Crystal  Symmetry  Case  Method  Result  experiment
manganese nickel arsenide (MnNiAs)  P-62m  -  DFT (PBE)  highest magnetic moment on any atom 3.08 μB; saturation magnetisation μ_0M_s 0.00 T; unsigned degree of spin polarisation at EF 0.0 %; energy of the lowest non-ferromagnetic order relative to the ferromagnetic state -29 meV per magnetic atom  -
lanthanum chromium technetium oxide (La5Cr3Tc3O18)  P1  -  DFT (r2SCAN)  mass per unit volume 6.63 g/cm³; energy above the lowest-energy combination of other phases 18 meV per atom; cohesion energy 6.27 eV per atom  -
lead lanthanum chloride (Pb3La2Cl12)  P-3  no spin  r2SCAN+rVV10  modulus of elasticity in shear 18.8 GPa; modulus of elasticity 49.3 GPa  -
NiMn12Cl20F6  P-3  -  r2SCAN+U  mass per unit volume 3.00 g/cm³  -
AlSCl  R3m  -  r2SCAN+rVV10  calculated band gap 3.58 eV  -
CrCl2·2H2O  C2/m  -  r2SCAN+rVV10  enthalpy of formation -1.22 eV per atom  CrCl2(H2O)2 (phase not stated): formation enthalpy = -237.1 kcal/mol (298 K)
CsSbBr6  F-43m  -  hybrid DFT (HSE06)  calculated direct gap Eg^dir 1.46 eV  -
Sr3BiI3  R-3c  -  DFT (r2SCAN)  B0 18 GPa  -
Bi2GeTeO8  P-1  -  DFT (PBEsol)  calculated direct gap Eg^dir 2.58 eV  -
gold iridium iodide (Au3IrI6)  P312  -  r2SCAN+D4  atomic volume 32.8 Å³ per atom  -
NaRu4O8  I4/m  -  DFT (r2SCAN)  magnetic moment 0.00 Bohr magnetons per atom  -
LiEuOTe  P4/nmm  -  DFT (r2SCAN)  enthalpy of formation -2.09 eV per atom  -
Ag2RuO2(AsO4)  P-1  -  hybrid DFT (HSE06)  HSE06 band gap 2.18 eV  -
yttrium molybdenum oxide (YMo3O6)  R3  -  r2SCAN+U  mass per unit volume 6.19 g/cm³  -
KBa2IO6  P21/c  -  DFT (PBE)  enthalpy of formation -1.73 eV per atom  -
potassium copper fluoride (KCuF5)  P-1  -  DFT (r2SCAN)  calculated direct gap Eg^dir 1.01 eV  -
bismuth gold selenide (BiAu3Se3)  R3c  -  r2SCAN+D4  magnetic moment 0.00 Bohr magnetons per atom  -
V4InGeC2  P-6m2  -  DFT (r2SCAN)  B0 182 GPa  -
La2Hg2O2Te3  I-4m2  -  DFT (r2SCAN)  enthalpy of formation -1.88 eV per atom  -
Mn3HF5  I41md  -  r2SCAN+U  mass per unit volume 3.77 g/cm³; energy above the lowest-energy combination of other phases 24 meV per atom  -
double perovskite La2FeCrO6  R-3  -  r2SCAN+U  mass per unit volume 6.68 g/cm³; energy above the lowest-energy combination of other phases 14 meV per atom  -
Ca(OH)Cl  P63mc  -  hybrid DFT (HSE06)  calculated band gap 6.89 eV  -
LaNi2NbO6  P63/m  -  the learned potential PET-OMATPES, at its own relaxed structure and not DFT's  volume V after geometry optimisation with a machine-learned force field 13.31 Å³ per atom; ML-potential energy of formation for structures optimised with the same potential -2.345 eV per atom; ML-potential decomposition energy (negative if stable, all structures relaxed with the same potential) 83 meV per atom  -
RbCd3PdO5  P2/m  -  DFT (r2SCAN)  magnetic moment 0.00 Bohr magnetons per atom  -